DFT results

Task: estimate the MACE-MPA-0 (machine-learned potential) result for half-Heusler CuMgSb [F-43m].
Answer: highest Γ-point phonon frequency of the simulation cell 193.2 1/cm

Q: What does evGW0@r2SCAN give for AlCoMnTa [F4̄3m] (at 4.5 GPa)?
A: The computed band-gap energy is 0.26 eV.

Task: estimate the DFT-HSE06 result for Mo6AgNi [Pm-3].
Answer: longitudinal sound velocity v_l (polycrystalline) 6.007 km/s, shear sound speed (polycrystalline) 2.979 km/s and Debye characteristic temperature from elastic data 404.6 K

Q: What does DFT-PBEsol give for Pb₂Si [P3m1]?
A: The volume is 33.1 A^3/atom.